Computed values

orthorhombic CuFeRhO4 (C2221, orthorhombic) was studied in HSE, where its theoretical minimum direct band gap equals 2.10 eV.

monoclinic C17H11IN6 (Cc, monoclinic) was studied in r²SCAN+rVV10, where its theoretical minimum direct band gap equals 1.51 eV and its theoretical band gap with SOC equals 1.29 eV.

Within HSE, Sr2GaAlTe5 (Cmc21) is found to have a theoretical minimum direct band gap of 1.33 eV, a theoretical band gap with SOC of 1.00 eV and a theoretical direct gap E_g,dir with spin-orbit coupling included of 1.07 eV.

Within HSE, triclinic RbAg2VBr6 (P1, triclinic) is found to have a theoretical minimum direct band gap of 1.83 eV.

Within HSE, monoclinic vanadium(III) metaphosphate (Cc, monoclinic) is found to have a theoretical minimum direct band gap of 3.43 eV.

cubic Ba2ScRhO6 (Fm-3m, cubic) was studied in HSE, where its theoretical minimum direct band gap equals 1.13 eV.

monoclinic bismuth sulphate (C2/c, monoclinic) was studied in HSE, where its theoretical minimum direct band gap equals 5.61 eV, its theoretical band gap with SOC equals 4.50 eV and its theoretical direct gap E_g,dir with spin-orbit coupling included equals 4.58 eV.

monoclinic InPaBr6 (C2/m, monoclinic) was studied in HSE, where its theoretical minimum direct band gap equals 2.45 eV, its theoretical band gap with SOC equals 2.23 eV and its theoretical direct gap E_g,dir with spin-orbit coupling included equals 2.30 eV.

rhombohedral Li4Pt3O8 (R-3m, rhombohedral) was studied in HSE, where its theoretical minimum direct band gap equals 3.16 eV, its theoretical band gap with SOC equals 3.21 eV and its theoretical direct gap E_g,dir with spin-orbit coupling included equals 3.22 eV.

Within HSE, Ba2Cu2AlF12 (P-1) is found to have a theoretical minimum direct band gap of 0.91 eV.

Within HSE, monoclinic Nd(SO4)Cl (P21/c, monoclinic) (remark: 4f levels left out) is found to have a theoretical minimum direct band gap of 6.26 eV.

Within HSE, monoclinic Li3PaS4 (P2/c, monoclinic) is found to have a theoretical minimum direct band gap of 2.83 eV, a theoretical band gap with SOC of 2.68 eV and a theoretical direct gap E_g,dir with spin-orbit coupling included of 2.73 eV.

rhombohedral Al4C3 (R-3m) was studied in HSE, where its theoretical minimum direct band gap equals 2.89 eV and its theoretical band gap with SOC equals 2.16 eV. In experiments on Al4C3 (R-3m), the band gap is 3.0 eV (approximate value).

Within HSE, orthorhombic NaCa2GaF8 (Cmmm, orthorhombic) is found to have a theoretical minimum direct band gap of 8.62 eV and a theoretical band gap with SOC of 8.57 eV.

orthorhombic Rb2TcF7 (Pmmn, orthorhombic) was studied in HSE, where its theoretical minimum direct band gap equals 3.93 eV.

monoclinic K2CeCdO4 (P2/m, monoclinic) was studied in r²SCAN, where its theoretical minimum direct band gap equals 2.29 eV.

trigonal ordered Rb1.5Na0.5MgBr4 (P-3m1, trigonal) was studied in HSE, where its theoretical minimum direct band gap equals 5.31 eV, its theoretical band gap with SOC equals 5.19 eV and its theoretical direct gap E_g,dir with spin-orbit coupling included equals 5.19 eV.

Within HSE, tetragonal RbK2BN2 (I4/mmm, tetragonal) is found to have a theoretical minimum direct band gap of 2.55 eV and a theoretical band gap with SOC of 2.54 eV.

Within HSE, orthorhombic SrCdGeSe4 (Ama2, orthorhombic) is found to have a theoretical minimum direct band gap of 2.34 eV and a theoretical band gap with SOC of 2.31 eV. As measured, it has a band gap of 1.9 eV (orthorhombic).

Within HSE, orthorhombic Cs3AuI2 (Immm, orthorhombic) is found to have a theoretical minimum direct band gap of 3.95 eV, a theoretical band gap with SOC of 3.76 eV and a theoretical direct gap E_g,dir with spin-orbit coupling included of 3.88 eV.

Within r²SCAN+U, Li5CoCl8 (Cmmm) is found to have a theoretical minimum direct band gap of 2.67 eV.

RbMnP (P4/nmm) was studied in HSE, where its theoretical minimum direct band gap equals 1.94 eV.

Within HSE, orthorhombic disodium tellurate (Pbcn, orthorhombic) is found to have a theoretical minimum direct band gap of 3.89 eV, a theoretical band gap with SOC of 3.90 eV and a theoretical direct gap E_g,dir with spin-orbit coupling included of 3.90 eV.

Within HSE, monoclinic ordered ScOI0.5Br0.5 (C2/m, monoclinic) is found to have a theoretical minimum direct band gap of 4.02 eV, a theoretical band gap with SOC of 3.58 eV and a theoretical direct gap E_g,dir with spin-orbit coupling included of 3.86 eV.